We ran r2SCAN+rVV10 on AuTaTe5 (Cmcm) and found that its plasma frequency is 3.74 eV, its rms Fermi velocity is 7.05 ×10⁵ m/s, its resistivity times mean free path is 26.9 ×10⁻¹⁶ Ω m², its lowest plasma frequency is 1.02 eV, its highest plasma frequency is 4.95 eV and its resistivity times mean free path along best axis is 15.3 ×10⁻¹⁶ Ω m². We ran r2SCAN on tetragonal Ga5PtHf (No. 123) and found that its plasma frequency is 5.67 eV, its rms Fermi velocity is 7.76 ×10⁵ m/s, its resistivity times mean free path is 12.6 ×10⁻¹⁶ Ω m², its lowest plasma frequency is 4.29 eV, its highest plasma frequency is 6.24 eV and its resistivity times mean free path along best axis is 10.7 ×10⁻¹⁶ Ω m². We ran r2SCAN on orthorhombic Al3Ni3Er5Ge4 (No. 59) and found that its plasma frequency is 1.42 eV, its rms Fermi velocity is 2.67 ×10⁵ m/s, its resistivity times mean free path is 69.2 ×10⁻¹⁶ Ω m², its lowest plasma frequency is 1.14 eV, its highest plasma frequency is 1.78 eV and its resistivity times mean free path along best axis is 45.0 ×10⁻¹⁶ Ω m². When tetragonal ZnRh2Y (No. 123) is calculated with r2SCAN, the plasma frequency is 4.84 eV, the rms Fermi velocity is 6.18 ×10⁵ m/s, the resistivity times mean free path is 13.3 ×10⁻¹⁶ Ω m², the lowest plasma frequency is 3.88 eV, the highest plasma frequency is 5.26 eV and the resistivity times mean free path along best axis is 11.7 ×10⁻¹⁶ Ω m².